First-principles data

According to r2SCAN, SbNiO₃ (R3) has a largest spin moment on one atom of 1.616 μB. At the LDA level, a neutral Al monovacancy (site 1 of 3) in InGa₂Al₃N₆ (Cm) (relative to the pure elements, supercell of 36 atoms) (remark: doubtful: it includes the strain energy of another functional's geometry) shows a defect formation energy of 9.78 eV. According to LDA, a Sb atom occupying a Se lattice site (site 1 of 2) in Cd₅S₃Se₂ (R3m) (dopant: Sb, 12.5%) (remark: doubtful: the moment doesn't fit the electron count, so bands are partly filled on this k-mesh) has a theoretical gap between filled and empty levels of 0.000 eV. According to PBE, a (110) film of TaC (about 10 Å thick, with Nb for the outermost Ta) has a work function of 3.79 eV. At the r2SCAN+D3(BJ) level, a sheet of WSeTe (P-3m1) (3 layers) (remark: doubtful) shows an ionization potential of 4.25 eV. At the PBE level, BiAuO3 (Ama2) shows a theoretical band gap of 0.89 eV. According to PBEsol, a neutral Te monovacancy in PdPtSTe (Pmm2) (32-site supercell) has a mean outward shift of the defect site's first shell of neighbours of -0.051 Å and a largest shift of a host atom of 0.177 Å. At the HSE06 level, a (100) thin film of HfO₂ (hafnium oxide) (thickness ≈ 9 Å) shows an electron affinity of 1.42 eV. At the LDA level, a freestanding sheet of NiBr₂ (nickel bromide) (R3̄m) (1-layer slab) shows an electron affinity of 5.46 eV. At the r2SCAN level, As substituting for Si in MnP-type NiSi (Pnma) (1 in 16) shows a density of states within about 0.4 eV of the Fermi level of 0.284 states/eV per atom. At the r2SCAN level, Cd substituting for Zn in Th2Zn (I4/mcm) (12.5% Cd) shows a lattice constant a of 7.713 Å, a lattice constant c of 5.503 Å, a mean distance from the doped site to its 2 nearest neighbours of 2.802 Å and a change in volume per atom of 1.380 %. According to PBEsol, a full-Heusler MnRh₂Sn(110) slab (4.4 Å thin film) has a net moment of 1.10 μB per atom.